DFT results

formula	symmetry	method	result
CoSeS	P2₁3, #198	r²SCAN	mean Bader charge on cobalt atoms 0.65 e; mean Bader charge on selenium atoms -0.14 e; mean Bader charge on sulfur atoms -0.52 e
NaInOSe	Pmc21	r²SCAN	mean Bader charge on sodium atoms 0.87 e; mean Bader charge on indium atoms 1.49 e; mean Bader charge on oxygen atoms -1.33 e; mean Bader charge on selenium atoms -1.03 e
Ti₃Mn₂Al	P4/mmm, #123	r²SCAN	mean Bader charge on titanium atoms 1.11 e; mean Bader charge on manganese atoms -1.30 e; mean Bader charge on aluminum atoms -0.72 e
Gd₃GaN	Pm3̄m, #221	r²SCAN	mean Bader charge on gadolinium atoms 1.34 e; mean Bader charge on gallium atoms -2.09 e; mean Bader charge on nitrogen atoms -1.92 e
FeRu3Ir4	C2/m	r²SCAN	mean Bader charge on iron atoms 0.68 e; mean Bader charge on ruthenium atoms 0.15 e; mean Bader charge on iridium atoms -0.28 e
Cs₆PbS₄	P6₃mc, #186	r²SCAN+rVV10	mean Bader charge on cesium atoms 0.76 e; mean Bader charge on lead atoms 0.83 e; mean Bader charge on sulfur atoms -1.34 e
CaBi₂GaO₆	R3, #146	r²SCAN	mean Bader charge on calcium atoms 1.57 e; mean Bader charge on bismuth atoms 2.01 e; mean Bader charge on gallium atoms 1.98 e; mean Bader charge on oxygen atoms -1.26 e
Hf₃Zr₂Mn	Cmmm, #65	r²SCAN	mean Bader charge on hafnium atoms 0.35 e; mean Bader charge on zirconium atoms 0.32 e; mean Bader charge on manganese atoms -1.70 e